DFT results

α-quartz silica in P3₂21, Cu interstitial next to a B substitutional on Si (Cuᵢ–B_Si), charge 0, C1 symmetry, local vibrational mode: the 2nd highest of 4, in a phonon gap; r²SCAN; mode kinetic energy fraction on O at 1.51 Å from the defect's B: 0.04; fractional contribution of a nearby silicon atom to the kinetic energy of the mode (3rd highest of 3 such contributions): 0.03; tilt of the defect B atom's oscillation direction away from the c-axis: 30 degrees
monoclinic hafnium oxide in P2₁/c, Si substitutional on Hf next to a N substitutional on O (Si_Hf–N_O), charge +3, at a 3-fold site of O, C1 symmetry, local vibrational mode: the only one; r²SCAN; fraction of the mode's kinetic energy localized on the defect's N atom: 0.58; mode kinetic energy fraction on O at 1.42 Å from the defect's N: 0.27; mode kinetic energy fraction on O at 1.46 Å from the defect's N: 0.11; fraction of the mode's kinetic energy localized on the defect's Si atom: 0.04
4H-silicon carbide in P6₃mc, H interstitial next to a C-on-Si antisite defect (Hᵢ–C_Si), 4H polytype, charge +1, Cs symmetry, local vibrational mode: the 2nd highest of 6; r²SCAN (remark: may lie within the host's longitudinal optical band); fraction of the mode's kinetic energy localized on the defect's C atom: 0.42; E_kin(atom)/E_kin(mode) for C at 1.53 Å from the defect's C (higher ratio of 2 such atoms): 0.12; fraction of the mode's kinetic energy on a C atom 1.53 Å from the defect C (smaller fraction of 2 such atoms): 0.10; E_kin(atom)/E_kin(mode) for one C at 1.54 Å from the defect C: 0.06; fraction of the mode's kinetic energy localized on the defect's H atom: 0.04; mode KE fraction on one C (1.09 Å from defect H): 0.04
c-silicon, O interstitial next to substitutional In (Oᵢ–In_Si), charge 0, Cs symmetry, local vibrational mode: the highest of 2, an asymmetric Si-O-Si stretch; r²SCAN; fraction of the mode's kinetic energy localized on the defect's O atom: 0.79; mode KE fraction on one Si (1.62 Å from defect O): 0.12; mode KE fraction on one Si (1.63 Å from defect O): 0.09; angular deviation from ⟨111⟩ of the motion of the oxygen atom in the defect: 6 degrees
bixbyite In2O3 in Ia-3, C on O's site next to N on O's site, charge +3, C1 symmetry, local vibrational mode: the highest of 7, shared by the defect's C and N; r²SCAN; fraction of the mode's kinetic energy localized on the defect's C atom: 0.67; fraction of the mode's kinetic energy localized on the defect's N atom: 0.32; angular deviation from ⟨111⟩ of the motion of the carbon atom in the defect: 14 degrees
β-silicon nitride, H interstitial next to a B substitutional on Si (Hᵢ–B_Si), charge 0, C1 symmetry, local vibrational mode: the highest of 4, mainly a stretch of N-H; r²SCAN; fraction of the mode's kinetic energy localized on the defect's H atom: 0.94; mode kinetic energy fraction on N at 1.01 Å from the defect's H: 0.06; tilt of the defect H atom's oscillation direction away from the c-axis: 35 degrees